Simulation summary

TiNbNi2Zn2 [P-3m1, no. 164] by DFT-PBEsol -> near-Fermi-level density of states (DOS, window half-width ≈ 0.2 eV) 0.430 states/eV per atom, GH 78.44 GPa, Hill Young's modulus EH 204.2 GPa, elastic constant C11 307.3 GPa, elastic constant C12 127.5 GPa, elastic constant C13 89.82 GPa
V5Ni [Cmmm, no. 65], on the lattice of V5Pt by DFT (LDA) -> near-Fermi-level density of states (DOS, window half-width ≈ 0.2 eV) 1.257 states/eV per atom
InAg4Sn [C2/m, no. 12] by DFT (LDA) -> near-Fermi-level density of states (DOS, window half-width ≈ 0.2 eV) 0.293 states/eV per atom
A15 V3Si [Pm-3n, no. 223], -3% uniaxial strain along [110] by DFT-r2SCAN -> near-Fermi-level density of states (DOS, window half-width ≈ 0.2 eV) 1.244 states/eV per atom, energy relative to the unstrained structure 3.311 meV per atom, uniaxial tensile stress (negative in compression) -4.721 GPa
VPd2Zn [P4/mmm], on the lattice of VPd2Au by vdW-DF-C09 -> near-Fermi-level density of states (DOS, window half-width ≈ 0.2 eV) 0.638 states/eV per atom, average Fermi velocity 4.110 10⁵ m/s
ReWSe3Te [P3m1] by r²SCAN+D3(BJ)-ATM -> near-Fermi-level density of states (DOS, window half-width ≈ 0.2 eV) 0.465 states/eV per atom
HfTiPd2W2 [Imm2, no. 44], +2.25% uniaxial strain along [010] by rev-vdW-DF2 -> near-Fermi-level density of states (DOS, window half-width ≈ 0.2 eV) 1.170 states/eV per atom, energy relative to the unstrained structure 6.725 meV per atom, uniaxial tensile stress (negative in compression) 5.115 GPa
Ti2NbMoN4 [P-6m2, no. 187] by DFT-r2SCAN -> near-Fermi-level density of states (DOS, window half-width ≈ 0.2 eV) 0.611 states/eV per atom
D022 TaAl3 [I4/mmm, no. 139], +1.5% shear strain between [100] and [001] by DFT-PBEsol -> near-Fermi-level density of states (DOS, window half-width ≈ 0.2 eV) 0.169 states/eV per atom, average Fermi velocity 3.274 10⁵ m/s, energy relative to the unstrained structure 1.202 meV per atom, tangential stress 1.649 GPa
YZnGa [P63mc, no. 186], at 4 GPa by DFT-r2SCAN -> near-Fermi-level density of states (DOS, window half-width ≈ 0.2 eV) 0.131 states/eV per atom
Mg2NiCu [Fm-3m, no. 225] by LDA (VWN) -> near-Fermi-level density of states (DOS, window half-width ≈ 0.2 eV) 0.418 states/eV per atom, average Fermi velocity 7.936 10⁵ m/s
WNi4 [I4/mmm, no. 139] by DFT-r2SCAN -> near-Fermi-level density of states (DOS, window half-width ≈ 0.2 eV) 1.251 states/eV per atom, spin polarization around the Fermi energy -49.79 %, maximum atom-resolved spin moment 0.817 μ_B